First-principles data

orthorhombic C13H16Ru [#19], at 2 GPa; vdW-DF-cx; theoretical band gap 3.18 eV